formula  symmetry  system  theory  result
LaYSn2  Pm  -  MACE-MPA-0 (machine-learned potential)  compression modulus 55 GPa
Tl2PtCl5Br  I4mm  -  BEEF-vdW  me* 0.69 m₀
MgAu8Ga2  P-1  neutral Ga interstitial, 33-atom cell  r2SCAN+SOC  average DOS within approximately ±0.4 eV of the Fermi level 0.270 states/eV per atom
(100)-oriented Ba3Pd2Ga2 surface  Immm  film 4.3 angstroms in thickness  r2SCAN+SOC  work function Φ 2.69 eV